non-crystalline In–Ga–Zn oxide with [In]:[Ga]:[Zn] = 1:1:4, Zn atom (neighbours O at 1.91, 1.92, 2.06 and 2.06 Å; nearest metal Ga at 2.86 Å; 6.32 Å from the defect) at an O vacancy holding one H (charge 0; as H on metal; the missing O was bonded to 2 Ga and 2 Zn; nearest metals Ga at 1.8 Å, Zn at 1.8 Å, Zn at 2.5 Å, Ga at 2.6 Å and Zn at 3.3 Å) by DFT-r2SCAN (remark: a learned potential made the glass; it may ionize in a larger cell; this form is never the stable one in HSE06) => atomic s spin population ρ<sub>s</sub> in the PAW sphere 0.003 electrons, p-orbital spin population in the atom's PAW sphere 0.002 electrons, d-projected spin population within the atomic PAW sphere 0.000 electrons
reaction MoCp(CO)(NO)* → MoCp(CO)* + NO* on Mo(111) by harmonic transition-state theory on RPBE//rev-vdW-DF2 (remark: an adsorbate's ring lies on the surface, and has nearly left its metal; the saddle has no imaginary mode on a rigid slab) => base-10 logarithm of the per-site reverse rate constant in s⁻¹ at 300 °C and unit coverages 8.8
amorphous In-Ga-Zn oxide (In:Ga:Zn = 2:1:3), In atom (neighbours O at 2.15, 2.18, 2.20 and 2.21 Å; H at 1.74 Å; nearest metal Zn at 3.00 Å; 1.74 Å from the defect) at an O vacancy holding two H (charge 0; as two H on metals; the missing O was bonded to 4 In; nearest metals In at 2.2 Å, In at 2.3 Å, In at 2.4 Å, In at 2.8 Å and Zn at 3.0 Å) by LAK on r2SCAN geometries (remark: such values missed their lab check, which had only other elements; a learned potential made the glass) => C_Q(¹¹⁵In) -283 MHz, electric-field-gradient (EFG) asymmetry η 0.81
elementary step SiHCl<sub>3</sub>* → SiCl<sub>3</sub>* + H* on the Si termination of NiSi<sub>2</sub>(111) at 8.7 nm⁻² Cl precoverage, surface cell area 1.15 nm² by harmonic transition-state theory on rev-vdW-DF2 (remark: this method missed its lab check on clean surfaces' barriers; the surface itself rearranges; the barrier may be too high, as the path starts above the reactants' lowest state; the layer rearranges into a higher form than its reference, and a lower one may exist; may be too fast, as any rise to the separated fragments isn't counted) => lg(k<sub>fwd</sub>/s⁻¹) at 200 °C -14.5, lg(k<sub>fwd</sub>/s⁻¹) at 300 °C -9.8, lg(k<sub>fwd</sub>/s⁻¹) at 400 °C -6.4
C<sub>2</sub>H<sub>4</sub>* dissociation to CH<sub>2</sub>CH* + H* at the (100) surface of iridium by harmonic transition-state theory on RPBE//rev-vdW-DF2 => lg(k<sub>fwd</sub>/s⁻¹) at 200 °C 9.2, lg(k<sub>fwd</sub>/s⁻¹) at 300 °C 9.8, lg(k<sub>fwd</sub>/s⁻¹) at 400 °C 10.2, base-10 logarithm of the per-site reverse rate constant in s⁻¹ at 300 °C and unit coverages 6.6, log10 of the reactive sticking probability at 300 °C -0.1
reaction Ru(CH2CHCHCH2)(PhEt)* → Ru(CH2CHCHCH)(PhEt)* + H* on Ru(10-15) precovered with 5.9 NH per nm², 1.69 nm² cell, PhEt: ethylbenzene by rev-vdW-DF2 (remark: the layer rearranges into a higher form than its reference, and a lower one may exist; the search may have missed a lower arrangement of the layer) => d(C–H) at the transition state for the bond being cleaved 1.22 Å, rigid-slab imaginary frequency at the first-order saddle point, given as a positive number 444 cm^-1, Q<sub>ads</sub>^TS (Bader, net) -0.65 e, ZPVE correction to the forward barrier height -0.13 eV
non-crystalline In–Ga–Zn oxide with [In]:[Ga]:[Zn] = 4:2:3, O atom (bonded to 2 In and 2 Zn; 3.66 Å from the defect) at an O vacancy (charge 0; the missing O was bonded to 2 In and 2 Zn; nearest metals Zn at 1.8 Å, In at 1.9 Å, Zn at 2.1 Å, In at 2.4 Å and Ga at 3.4 Å) by LAK on r2SCAN geometries (remark: such values missed their lab check; a learned potential made the glass) => ¹⁷O quadrupolar coupling constant C_Q 1.57 MHz
first transition state in the aqueous cleavage of the Si-Si bond of SiH(SiH3)(OH)-SiH3 (a cluster model of silicon) by OH⁻ with N(CH3)4⁺, 3 further explicit waters, etchant at 1 mol/L, its parts already together, associative path; at this point: Si-O forms and H transfer by B3LYP-D4/C-PCM => Si–Si distance to the leaving group 2.349 Å, imaginary frequency (absolute value) 377 cm^-1, forming Si–O bond distance 2.666 Å, angle between the forming bond and the leaving-group bond 76 °
(100) HfF<sub>4</sub>, ligand transfer F* + BCl3 → Cl* + BFCl2, which hands Cl to a top Hf atom (originally bonded to 6 F; already with 1 Cl in place of as many F), 1.52 nm² surface cell by rev-vdW-DF2//r2SCAN+rVV10 (remark: not checked against measurements) => energy of the deepest minimum found relative to the separated reactants -0.51 eV, E(separated products) − E(most strongly bound state found) 0.56 eV
oxidation of the Ge–Si bond in the SiGe cluster model GeH<sub>2</sub>(SiH<sub>3</sub>)-SiH<sub>3</sub> by H<sub>2</sub>O<sub>2</sub> in aqueous solution, concerted (one-step) oxidation with 1 M etchant and no further explicit water molecules by ωB97M-V/SMD//B3LYP-D4 (remark: this method missed its lab check) => G<sub>rel</sub> of the reactant complex (RC) at 25 °C, with the infinitely separated reactants set to zero 26.6 kJ/mol, ΔG<sub>TS</sub> vs. isolated reactants (Ge–O + Si–O formation, Ge–Si + O–O scission, T = 25 °C) 159.0 kJ/mol, relative Gibbs energy of the post-reaction complex (25 °C, separated reactants as zero) -409.4 kJ/mol
one chlorine atom introduced into the amorphous TiN structure, mean across supercells, equilibrium occupancy θ = 0.5 at the most stable site, ideal Cl<sub>2</sub> gas by DFT-r2SCAN (remark: not checked against measurements; the glass itself settled at a site, which makes this unsure; a most stable site has a host atom moved to another place, and a lower one may have been missed; a site's energy may be too low, if the glass itself settled; a learned potential made the glass) => log₁₀[p<sub>gas</sub>(25 °C)/bar] -54.7, log₁₀[p<sub>gas</sub>(100 °C)/bar] -41.8, log₁₀[p<sub>gas</sub>(400 °C)/bar] -19.2
cubic zinc telluride, Ge<sub>Zn</sub>, electrically neutral by PBEsol (partly with r2SCAN force constants) + T-matrix and Boltzmann transport (remark: the same calculation in r2SCAN missed its lab check; from a small supercell, whose images affect the defect strongly) => k<sub>L</sub> (300 K, defect conc. 1e17 cm⁻³) 21.0 W/(m K), κ<sub>lat</sub>(300 K) at a defect concentration of 1×10¹⁸ cm⁻³ 18.1 W/(m K), phonon thermal conductivity at room temperature and a defect density of 1 × 10¹⁹ cm⁻³ 12.5 W/(m K), κ<sub>L</sub> at room temperature with 1 × 10²⁰ defects/cm³ 7.16 W/(m K), lattice part of the thermal conductivity at room temperature with 1 × 10²¹ defects per cm³ 3.13 W/(m K)
hafnium(III) nitride (HfN) in Fm-3m, #225, Nb impurity, chemical potentials bounded by the elemental phases or spontaneous vacancy formation, competing compounds not considered by RPBE on r2SCAN geometries (remark: not checked against measurements) => activation energy for interstitial diffusion at equilibrium under Hf-rich conditions, referenced to the most stable site 11.32 eV, activation energy for interstitial diffusion at equilibrium under N-rich conditions, referenced to the most stable site 12.08 eV
perovskite cell of 8 CaTiO<sub>3</sub> units with 4 of its calcium atoms replaced by lead, one special quasirandom structure relaxed to zero stress, space group P42mc, pseudocubic a ≤ b ≤ c by PBEsol on r2SCAN+rVV10 geometries (remark: not checked against measurements; functionals give different forms of the perovskite cell; one mode may be slightly unstable) => mean Ti Born charge Z* parallel to a 6.17 e, bb component of the Born effective charge tensor averaged over Ti sites 6.17 e, Born effective charge along c averaged over all Ti ions 4.71 e, mean O Born charge Z* parallel to a -3.06 e, bb component of the Born effective charge tensor averaged over O sites -3.06 e, Born effective charge along c averaged over all O ions -2.62 e
bare WC(0001), ending in W, ordered monolayer of the carboxylic acid C7H6O2 (R-COOH → RCOO* + ½ H2, R = phenyl), packing density 3.42 molecules/nm², 1 per supercell by rev-vdW-DF2 (remark: not checked against measurements) => grafting energy per molecule from the vapour onto the ungrafted surface (favourable when negative) -2.11 eV, ΔE<sub>rxn</sub> per unit area (vs uncoated surface + gas, negative if exothermic) -7.2 eV/nm², bare-surface work function Φ<sub>0</sub> 5.10 eV
Sc/W co-doped tetragonal ZrO<sub>2</sub> (P42/nmc) with 12.5% Sc and 6.25% W on the cation sites, no applied stress, one SQS realization with cell contents Zr<sub>26</sub>Sc<sub>4</sub>W<sub>2</sub>O<sub>64</sub> by HSE06 on r2SCAN+rVV10 geometries (remark: the same calculation in r2SCAN+rVV10 missed its lab check) => E − E_Pca2_1 -3.1 meV per formula unit
an O vacancy near the interface of SiO2 on the polar faces of GaN, 6.1 Å into the amorphous SiO2 from interface 1, the Ga face, (0001), of GaN against SiO2, total charge 0, reaction: Si-Si + HF → Si-F + H-Si by HSE06 + transition-state theory with a kT/h prefactor (remark: one path at one site in one model; may include a change elsewhere in the stack; not checked against measurements) => log10 of the forward rate constant (s⁻¹) from the ZPE-corrected barrier at 125 °C 0.6, log10 of the forward rate constant (s⁻¹) from the ZPE-corrected barrier at 400 °C 5.9, log10 of the backward rate constant in s⁻¹, including ZPE correction, at 125 °C -37.1, log10 of the backward rate constant in s⁻¹, including ZPE correction, at 400 °C -16.4
one helium atom introduced into the amorphous TiN structure, averaged over cells, excluding ZPE by PBEsol on rescaled r2SCAN geometries (remark: not checked against measurements; for H in metallic glasses such barriers are mostly above the measured ones; a learned potential made the glass) => apparent activation energy of He permeation per atom, gas-phase reference 2.89 eV, E<sub>a</sub> for diffusion 2.04 eV
beta-trisilicon tetranitride in P6<sub>3</sub>/m, #176, Ta<sub>i</sub>, spin state with total moment 2 μB for defect charge +3 and 3 μB for defect charge +2 by HISS (remark: this method missed its lab check) => (2+/3+) CTL above the VBM 1.14 eV, (2+/3+) CTL below the CBM 5.48 eV
subsurface interstitial N under the Cu(100) surface, the most weakly bound atom of an adsorbed layer of 5.1 N atoms/nm² (3 per cell), with the others left on the surface, most stable site up to 2.15 Å deep by RPBE on rescaled rev-vdW-DF2 geometries (remark: the same calculation in rev-vdW-DF2 missed its lab check on pure metals; reference state: metastable, as a structure with two adatoms bonded lies lower) => energy relative to the adsorbed state N* 1.00 eV
dimerized Si<sub>0.5</sub>Ge<sub>0.5</sub>(100)-(2×1) with all dimer atoms singly capped by fluorine, etch step F2(g) → F (on a further Ge and a further Si) + F (on the site's neighbour Si), with the surface's Ge-Si parted (the first reaction of F2 near the Ge-Si back bond of (*Ge)(*Si)(*SiF)GeF), at a site with one Ge that starts bonded to F at 1.75, Si at 2.40, Si at 2.47 and Ge at 2.44 Å, 1.22 nm² cell by r2SCAN+rVV10 (remark: its k-points omit Γ, so the gap may be too wide; one random arrangement of the alloy) => vacuum-aligned HOMO level of the starting slab -7.05 eV, pre-reaction lowest unoccupied energy level of the slab with respect to vacuum -5.64 eV
amorphous Al2O3 with 7.2 F per nm², C atom (bonded to 3 H and Pt; one of 3 alike) of intact adsorbed Pt(MeCp)Me3, coverage 0.90 per nm² by PBEsol ΔSCF on r2SCAN+rVV10 geometries (remark: its lab check passed, but had no case like this; one small patch, and a learned potential made the glass; the surface is metastable, as it has a lower form) => C 1s binding energy (referenced to the vacuum level of the adsorbate-free surface, calibrated to one measured line) 290.07 eV
amorphous SiO2 with 4.1 OH per nm², band of the torsion of OH bonded to Si (one mode per cell) at the reacting site before the step O-H* + Si(nPr)(OMe)3 → O-Si(OMe)3* + C3H8, 1.5 nm² cell by DFT-PBEsol (remark: not checked against measurements; one small patch, and a learned potential made the glass; less sure, as it couples to atoms that were held) => infrared intensity per cell for polarization perpendicular to the surface 9.4 km/mol
ditantalum carbide (Ta<sub>2</sub>C) in P-3m1, #164, Ti<sub>i</sub> by DFT-r2SCAN => Bader charge on Ti 0.12 e, atomic magnetic moment of titanium 0 μ_B, defect relaxation volume 19.1 Å3, nearest Ti–Ta separation 2.39 Å, nearest Ti–C separation 2.39 Å
dissociation of adsorbed SiCl<sub>4</sub> into SiCl<sub>3</sub>* and Cl* on the Co/Si-terminated (100) surface of CoSi at an EtCp precoverage of 1.9 nm⁻², surface cell area 1.56 nm² by harmonic transition-state theory on r2SCAN+rVV10//rev-vdW-DF2 (remark: the same calculation in rev-vdW-DF2 missed its lab check on clean surfaces' barriers; DFT didn't follow the whole path; the slab's lower magnetic state isn't used; may be too fast, as any rise to the separated fragments isn't counted) => lg(k<sub>fwd</sub>/s⁻¹) at 200 °C 7.6, lg(k<sub>fwd</sub>/s⁻¹) at 300 °C 8.5, lg(k<sub>fwd</sub>/s⁻¹) at 400 °C 9.1
Pca2₁ HfO<sub>2</sub> with Y on 6.25% and Ta on 6.25% of the cation sites, (001)-oriented film at +2% epitaxial strain, biaxial, one Hf<sub>28</sub>Y<sub>2</sub>Ta<sub>2</sub>O<sub>64</sub> special quasirandom structure, uniform switching in which polar layers become spacers and vice versa by r2SCAN+rVV10 (remark: not checked against measurements) => ΔE between final and initial polarization states, E<sub>final</sub> − E<sub>initial</sub>, with dopants kept on their original sites -2.1 meV per formula unit, ½ΔP on switching, c-axis component 45.5 μC/cm²
amorphous oxide of Ga and Zn in the atomic ratio 5:1, H atom (of a hydroxyl; nearest O at 0.997 and 1.57 Å; its O has Ga at 1.88 Å (which has 4 O), Ga at 1.91 Å (5 O)) at interstitial H (charge +1; as a hydroxyl; nearest metals Ga at 2.5 Å, Ga at 2.6 Å, Ga at 2.6 Å, Ga at 2.7 Å and Ga at 3.3 Å) by DFT-r2SCAN (remark: such values missed their lab check, which had only other elements; a learned potential made the glass; includes a lasting rearrangement of the glass) => C_Q (e²qQ/h) of ²H 0.194 MHz, electric-field-gradient (EFG) asymmetry η 0.05
reaction Al(CH3)2(Cp)* → Al(CH3)(Cp)* + CH3* on Al-terminated θ-CuAl2(001) by harmonic transition-state theory on r2SCAN+rVV10//rev-vdW-DF2 (remark: the same calculation in rev-vdW-DF2 missed its lab check on barriers; an adsorbate's ring lies on the surface, and has nearly left its metal) => lg(k<sub>fwd</sub>/s⁻¹) at 200 °C 11.1, lg(k<sub>fwd</sub>/s⁻¹) at 300 °C 11.5, lg(k<sub>fwd</sub>/s⁻¹) at 400 °C 11.7
amorphous oxide of In and Zn in the atomic ratio 1:5, O atom (bonded to 5 Zn at 1.99 to 2.21 Å), sample 4, generated by quenching, no defect introduced by DFT-r2SCAN (remark: such values missed their lab check; a learned potential made the glass) => ¹⁷O quadrupolar coupling constant C_Q 1.72 MHz, electric-field-gradient (EFG) asymmetry η 0.49
elementary step SiHCl<sub>3</sub>* → SiCl<sub>3</sub>* + H* on the Si termination of Mo<sub>3</sub>Si(110) at 8.9 nm⁻² C precoverage, surface cell area 1.35 nm² by harmonic transition-state theory on rev-vdW-DF2 (remark: this method missed its lab check on clean surfaces' barriers; the surface itself rearranges; may include a further rebuilding of the surface) => lg(k<sub>fwd</sub>/s⁻¹) at 200 °C 6.5, lg(k<sub>fwd</sub>/s⁻¹) at 300 °C 7.5, lg(k<sub>fwd</sub>/s⁻¹) at 400 °C 8.2
monolayer MoSe<sub>2</sub> with an adsorbed Pd_6 cluster, lowest-energy structure found, unreacted with the surface by DFT-PBEsol (remark: the same calculation in r2SCAN+rVV10 missed its lab check) => E<sub>b</sub>/n relative to isolated adatoms (positive = attractive) 0.31 eV, E<sub>detach</sub> (one atom to an isolated adatom) 0.43 eV, E<sub>f</sub>/atom, referenced to the bulk metal 1.54 eV, cohesive energy per atom of the adsorbed cluster, including its bonding to the surface, vs. free atoms (positive = bound) 2.90 eV, fragmentation energy into adsorbed clusters of 4 and 2 atoms 0.82 eV, fragmentation energy into adsorbed clusters of 3 and 3 atoms 0.92 eV
3C-carborundum, Li<sub>C</sub>, net charge +1 e, 2 unpaired e⁻, Li relaxed off-site as in an interstitial-vacancy complex by DFT-HSE06 (remark: from a small supercell, whose images affect the defect strongly; rough, as a distortion around the defect is nearly unstable) => Li–C stretching force constant for the 2 nearest C atoms among the neighbors of Li and of its initial site 3.9 eV/Å², Li–C bond-stretching force constant (3rd closest C atom among the neighbours of Li and of its original site) 3.5 eV/Å², k<sub>stretch</sub>(Li–Si) for the Si closest to Li among those adjacent to it or to its initial site 5.5 eV/Å², Li–Si stretching force constant for the 2nd to 3rd nearest Si atoms among the neighbors of Li and of its initial site 5.0 eV/Å², k<sub>stretch</sub>(Li–Si) for the 4th–5th closest Si to Li among those adjacent to it or to its initial site 3.5 eV/Å², k<sub>stretch</sub>(Li–Si) for the 6th closest Si to Li among those adjacent to it or to its initial site 3.4 eV/Å²